## orthorhombic ZrNiSi2(100) slab (space group Pmn2_1, #31), t_film = 7.7 Å
LDA results
work function Φ: 4.28 eV

## Te (space group P3121), (0001) surface, 8.0 Å film
r²SCAN results
work function Φ: 4.68 eV
observed: Te (A8, P3121): work function 4.76 eV (photoelectric)